Formula & System & Functional & Remark & Result \\
\hline
amorphous gallium-zinc oxide (5:1 Ga:Zn) & Ga atom (bonded to 5 O at 1.85 to 2.01 Å), pristine, quenched model 8 & HSE06 on r2SCAN geometries & such values missed their lab check; a learned potential made the glass & ⁷¹Ga C_Q 6.8 MHz \\
amorphous In-Ga-Zn oxide (In:Ga:Zn = 2:3:1) & Ga atom (bonded to 4 O; 2.68 Å from the defect) at interstitial H (charge -1; as H on metal; nearest metals In at 1.8 Å, In at 2.1 Å, Ga at 2.7 Å, Ga at 2.8 Å and In at 3.2 Å) & HSE06 on r2SCAN geometries & such values missed their lab check; a learned potential made the glass; the structure isn't a minimum in HSE06; usually not the lowest form at this charge; includes a lasting rearrangement of the glass & ⁷¹Ga C_Q -12.5 MHz \\
a-Ga$_2$O$_3$ & Ga atom (bonded to 5 O; 3.51 Å from the defect) at interstitial H (charge +1; as a hydroxyl; nearest metals Ga at 2.4 Å, Ga at 2.5 Å, Ga at 2.5 Å, Ga at 2.6 Å and Ga at 3.0 Å) & r2SCAN & such values missed their lab check; a learned potential made the glass & ⁷¹Ga C_Q -22.1 MHz; asymmetry parameter of the nuclear quadrupole interaction 0.41 \\
amorphous gallium-zinc oxide (2:1 Ga:Zn) & Ga atom (bonded to 5 O; 3.91 Å from the defect) at an O vacancy holding one H (charge +1; as H on metal; the missing O was bonded to 2 Ga and 2 Zn; nearest metals Ga at 1.7 Å, Ga at 2.2 Å, Zn at 2.5 Å, Zn at 2.5 Å and Zn at 2.9 Å) & HSE06 on r2SCAN geometries & such values missed their lab check; a learned potential made the glass & ⁷¹Ga C_Q 29.2 MHz \\
amorphous indium-gallium oxide (1:2 In:Ga) & Ga atom (bonded to 4 O; to 5 O without the defect; 2.27 Å from the defect) at an O vacancy (charge +2; the missing O was bonded to 1 In and 3 Ga; nearest metals Ga at 1.8 Å, Ga at 2.3 Å, In at 2.8 Å, Ga at 3.2 Å and Ga at 3.5 Å) & r2SCAN & such values missed their lab check; a learned potential made the glass; the sign means little, as η is near 1 & ⁷¹Ga C_Q 23.9 MHz; asymmetry parameter of the nuclear quadrupole interaction 0.97 \\
amorphous gallium-zinc oxide (1:1 Ga:Zn) & Ga atom (bonded to 4 O; 3.62 Å from the defect) at an O vacancy with one H 2.2 Å away (charge -1; as H on metal; the missing O was bonded to 1 Ga and 3 Zn; the metals nearest to the vacant site are Zn at 1.5 Å, Zn at 1.9 Å, Zn at 2.1 Å, Ga at 2.3 Å and Ga at 3.4 Å) & r2SCAN & such values missed their lab check; a learned potential made the glass; the structure isn't a minimum in HSE06; metals trap two of the electrons & ⁷¹Ga C_Q 10.2 MHz; asymmetry parameter of the nuclear quadrupole interaction 0.54 \\
amorphous indium-gallium oxide (1:5 In:Ga) & Ga atom (bonded to 6 O at 1.89 to 2.17 Å), pristine, quenched model 3 & r2SCAN & such values missed their lab check; a learned potential made the glass & ⁷¹Ga C_Q -17.4 MHz; asymmetry parameter of the nuclear quadrupole interaction 0.46 \\
amorphous InGaZnO_x (In/Ga/Zn molar ratio 1/4/1) & Ga atom (bonded to 4 O at 1.82 to 1.88 Å) (the 3rd highest in coupling of 3 such), pristine, quenched model 4 & HSE06 on r2SCAN geometries & such values missed their lab check; a learned potential made the glass & ⁷¹Ga C_Q 15.0 MHz \\
amorphous InGaZnO4 & Ga atom (with a share of the trapped electrons; neighbours O at 1.89, 1.92 and 2.00 Å; nearest metal Zn at 2.60 Å; 1.37 Å from the defect) at an O vacancy holding one H (charge -1; as H on metal; the missing O was bonded to 2 Ga and 1 Zn; nearest metals Ga at 1.4 Å, Zn at 1.9 Å, Ga at 2.3 Å, Ga at 3.0 Å and Zn at 3.4 Å) & LAK on r2SCAN geometries & such values missed their lab check; a learned potential made the glass; it may ionize in a larger cell; metals trap two of the electrons, and in HSE06 such forms are almost never as stable as charge +1 & ⁷¹Ga C_Q -19.8 MHz; asymmetry parameter of the nuclear quadrupole interaction 0.34 \\
amorphous InGaZnO_x (In/Ga/Zn molar ratio 3/1/1) & Ga atom (bonded to 4 O at 1.83 to 1.85 Å), pristine, quenched model 5 & HSE06 on r2SCAN geometries & such values missed their lab check; a learned potential made the glass & ⁷¹Ga C_Q -7.5 MHz \\
amorphous InGaZnO_x (In/Ga/Zn molar ratio 1/3/6) & Ga atom (bonded to 4 O; 3.36 Å from the defect) at an O vacancy holding one H (charge -1; as H on metal; the missing O was bonded to 1 Ga and 3 Zn; nearest metals Zn at 1.7 Å, Ga at 1.8 Å, Zn at 2.1 Å, Zn at 2.1 Å and Ga at 3.4 Å) & r2SCAN & such values missed their lab check; a learned potential made the glass; it may ionize in a larger cell; metals trap two of the electrons, and in HSE06 such forms are almost never as stable as charge +1 & ⁷¹Ga C_Q 6.1 MHz; asymmetry parameter of the nuclear quadrupole interaction 0.62 \\